DFT results

InGaZnO₄ in a low-density amorphous state at 5.53 g/cm³, Zn atom (bonded to 4 O; 2.48 Å from the defect) at an O vacancy (charge +2; the missing O was bonded to 1 Ga and 2 Zn; nearest metals Zn at 2.2 Å, Ga at 2.3 Å, Zn at 2.5 Å, Zn at 3.1 Å and Ga at 3.7 Å) / HSE06 on r2SCAN geometries (remark: such values missed their lab check; a learned potential made the glass) / nuclear quadrupole coupling constant C_Q of ⁶⁷Zn: -25.0 MHz
bimolecular gas-phase exchange RhCl(CO)₂ + Si₂H₆ → RhH(CO)₂ + SiH₃SiH₂Cl / ωB97M-V//ωB97X-D3(BJ) (remark: not checked against measurements) / ΔrH(298 K): -5.3 kJ mol⁻¹ / reaction Gibbs free energy (T = 100 °C, p = 1 bar): -14.2 kJ mol⁻¹ / reaction Gibbs free energy (T = 200 °C, p = 1 bar): -16.6 kJ mol⁻¹ / reaction Gibbs free energy (T = 300 °C, p = 1 bar): -19.0 kJ mol⁻¹ / reaction Gibbs free energy (T = 400 °C, p = 1 bar): -21.4 kJ mol⁻¹
splitting of a free MoI₃ molecule into neutral MoI₂ and I fragments / B2GP-PLYP-D3(BJ)//ωB97X-D3(BJ) (remark: not checked against measurements) / bond dissociation energy at 0 K: 2.79 eV
decomposition Ir(CH₂CHCH₂)(CO)₃* → Ir(CH₂CHCH)(CO)₃* + H* over Si-terminated IrSi(011), indexed with b < a < c / RPBE//rev-vdW-DF2 / energy barrier for the surface reaction from the adsorbed initial state: 1.72 eV / transition-state energy relative to the gas-phase reactant: 0.70 eV
a 6-atom W cluster on monolayer WSe2, lowest form found, unreacted with the surface / HSE06+D3(BJ)//r2SCAN+rVV10 (remark: the same calculation in r2SCAN+rVV10 missed its lab check) / cohesive energy per atom of the adsorbed cluster, including its bonding to the surface, vs. free atoms (positive = bound): 4.78 eV
SnEt4 adsorbed on hydroxylated α-Al2O3(0001), with 15.3 bridging OH per nm², coverage 0.73 per nm², intact / r2SCAN+rVV10 / minimum non-bonding H···H separation, adsorbate to surface: 1.90 Å
the aqueous equilibrium [TaO(OH)3(H2O)2] + NH2OH ⇌ [Ta(NH2O)(OH)4(H2O)] + H2O, ligand, in any protonation state: hydroxylamine / r2SCAN-D4/SMD//B3LYP-D4 with no outer waters (remark: not checked against measurements, and ωB97M-V/SMD's mean absolute error on binding constants is 8.1 log units) / logarithmic equilibrium constant log K at 25 °C: 7.5
2H-aluminum nitride, vacancy–Hf complex (V_{Al}–Hf_{Al}), in its lowest form at each charge / DD-r2SCAN (remark: not checked against measurements) / lowest of the three principal elastic dipole components, charge -2, Fermi level pinned to the VBM (positive = lattice dilation): -12.4 eV / second-largest principal value of the elastic dipole tensor Pij at q = -2 with the Fermi level at the valence band edge (positive sign for expansion): 28.5 eV / highest elastic dipole principal value for the defect with charge -2, Fermi level at the top of the valence band (expansion positive): 31.6 eV
gaseous Si(NMe2)(OH), name: (dimethylamido)(hydroxo)silicon / r2SCAN-D4//ωB97X-D3(BJ) (remark: not checked against measurements) / ionisation energy (vertical): 8.44 eV / AIE: 7.99 eV
amorphous indium gallium zinc oxide with an atomic ratio of In:Ga:Zn = 10:1:1, In atom (bonded to 5 O at 2.07 to 2.18 Å), defect-free, quenched sample 2 / LAK on r2SCAN geometries (remark: such values missed their lab check, which had only other elements; a learned potential made the glass) / ¹¹⁵In quadrupole coupling C_Q (eQV_zz/h): -132 MHz
the reaction MoCp2* → Mo(cyclo[CCHCHCHCH])(Cp)* + H* on Mo/N-terminated β-Mo2N(001) / r2SCAN+rVV10//rev-vdW-DF2 (remark: this method puts whole depositions too far uphill) / energy change of the surface reaction, each species adsorbed on its own: -0.57 eV
free-standing (011) slab of monoclinic (P21/c) ZrO₂ with 8 cation layers, with 1 HF taken up on each face per 38 Å² cell / r2SCAN+rVV10 (remark: the same calculation in HSE06 missed its lab check; sensitive to the arrangement of H; the k-mesh can miss a band edge) / ionisation energy from the bulk band edge (mean of both faces): 7.58 eV
(Li, Al)-codoped w-ZnO with Li on 25% and Al on 25% of cation sites, stress-free, one quasi-random Zn24Li12Al12O48 cell / PBEsol (remark: not checked against measurements) / kt2 (electromechanical coupling): 10.4 %
gaseous FeCpMe(CO)⁺, quartet, cation of: carbonyl(cyclopentadienyl)(methyl)iron / ωB97X-D3(BJ) (remark: a ground state's spin is unsure) / shortest centre–ligand Fe–C bond distance: 1.946 Å / longest Fe(center)–C(ligand) distance: 2.270 Å / angle between two Fe–C bonds: 104 deg / ∠(C–Fe–Cp)_min: 123 deg / largest C–Fe–Cp(centroid) angle: 133 deg
amorphous In-Ga oxide (In:Ga = 1:5), Ga atom (bonded to 5 O; 3.37 Å from the defect) at interstitial H (charge -1; as a hydroxyl; nearest metals Ga at 2.6 Å, Ga at 2.6 Å, In at 2.8 Å, Ga at 3.1 Å and Ga at 3.1 Å) / r2SCAN (remark: not checked against measurements; a learned potential made the glass; metals trap two of the electrons, and in HSE06 such forms are almost never as stable as charge +1; without the cell's charged background, about 0.2 eV higher per unit of positive charge; with the core hole its sign may differ) / Ga 1s BE shift (initial state only) vs. mean Ga BE of the defect-free film: 0.01 eV / Ga 1s binding energy shift without final-state effects, relative to the same atom in the absence of the defect: 0.07 eV
Ni₂Al₃ (space group P-3m1), C interstitial defect (Cᵢ), most stable site, C next to 1 Ni and 4 Al, C taken from CH4 with release of H2 / RPBE on rescaled r2SCAN geometries (remark: not checked against measurements) / solution energy without ZPE correction: 4.13 eV / ZPE-corrected solution energy (ZPE from r2SCAN): 3.59 eV
gaseous GaMe2(NSi2H6), name: (disilylamido)dimethylgallium / ωB97X-D3(BJ) / central atom–ligand distance d(Ga–C): 1.957 Å / distance between the gallium and nitrogen atoms: 1.863 Å / angle between two Ga–C bonds: 128 deg / C-Ga-N bond angle (min.): 114 deg / θ_max(C–Ga–N): 118 deg
a-Si₃N₄ slab terminated by NH₂ (4.3 nm⁻²) and NH (4.3 nm⁻²), reaction Mo(PhEt)2 → Mo(PhEt)* + PhEt (Mo(PhEt)2 = bis(ethylbenzene)molybdenum) at a full inhibitor layer of acetic acid (bound by AcOH + NH2* → C2H3O2* + NH3; 4.3 per nm²), less one molecule per cell,, 1.16 nm² cell / rev-vdW-DF2//r2SCAN+rVV10 (remark: not checked against measurements; from a constrained structure, not a true saddle; its edge-sharing tetrahedra may be unusually reactive; one patch of a glass that a learned potential made; the slab has a lower form; the true top may be higher) / transition-state level, with the zero of energy at the separated reactants: 1.04 eV / activation barrier relative to the adsorbed state: 1.94 eV / transition-state destabilization by the inhibitor (positive if raised), inhibited minus uninhibited surface at their respective best sites: 0.15 eV
Ru(chd)(CO)3 adsorbed on Ru(0001) precovered with 7.5 H per nm², 1.59 nm² cell, chd: 1,3-cyclohexadiene / rev-vdW-DF2 / minimum Ru-Ru bond length between adsorbate and surface: 2.76 Å / minimum adsorbate–surface C–Ru distance: 2.13 Å / minimum adsorbate–surface O–Ru distance: 2.14 Å / longest ruthenium-carbon bond length in the adsorbate: 2.26 Å / maximum C-C bond length within the adsorbate: 1.54 Å / longest carbon-oxygen bond length in the adsorbate: 1.26 Å
Al(CH₃CH(CH₂)CH₃)3I* → Al(CH₃CH(CH₂)CH₃)3* + I* on the Al/Sc-terminated Al₃Sc(111) surface / harmonic transition-state theory on optB88-vdW//rev-vdW-DF2 (remark: the same calculation in rev-vdW-DF2 missed its lab check on barriers; an adsorbate has partly split) / decadic logarithm of the forward rate coefficient in s⁻¹ at 200 °C: 10.5 / decadic logarithm of the forward rate coefficient in s⁻¹ at 300 °C: 10.9 / decadic logarithm of the forward rate coefficient in s⁻¹ at 400 °C: 11.2
an isolated pair of neutral Be and La atoms, lowest electronic state found / scalar-relativistic r2SCAN / energy of the next electron configuration found above the lowest at 1.1 Å separation: 0.52 eV / energy of the next electron configuration found above the lowest at 1.2 Å separation: 0.43 eV / energy of the next electron configuration found above the lowest at 1.3 Å separation: 0.37 eV / energy of the next electron configuration found above the lowest at 1.4 Å separation: 0.32 eV / energy of the next electron configuration found above the lowest at 1.5 Å separation: 0.24 eV / energy of the next electron configuration found above the lowest at 1.6 Å separation: 0.10 eV
Ge(SiH₃)₂(OH)-H dissolved in H2O, before any attack on the bond shown by the dash / ωB97M-V/SMD//B3LYP-D4 / Ge–H(leaving group) Wiberg bond index: 0.95 / intrinsic atomic orbital partial charge on the central germanium atom: 0.50 e / IAO partial charge of the leaving hydrogen atom: -0.08 e / highest occupied orbital eigenvalue εH: -9.269 eV / LUMO energy (may be a diffuse state): 0.856 eV
Ta-doped Rh(111) (one substitutional dopant, site 4.3 Å below the surface) / BEEF-vdW on rescaled rev-vdW-DF2 geometries (remark: the same calculation in rev-vdW-DF2 missed its lab check on pure metals) / E_sub (Ta replacing Rh, solid Ta and Rh as references): -2.08 eV
gas-phase reaction Si(OMe)4 + HF → SiF(OMe)3 + MeOH / transition-state theory on r2SCAN-D4//PBE0-D3(BJ) (remark: not checked against measurements; the barrier from the reactants' complex may be much higher) / log10 of the effective first-order rate constant in s⁻¹ for 100 Pa of coreactant at 200 °C: -2.4 / log10 of the effective first-order rate constant in s⁻¹ for 100 Pa of coreactant at 300 °C: -1.5 / log10 of the effective first-order rate constant in s⁻¹ for 100 Pa of coreactant at 400 °C: -0.9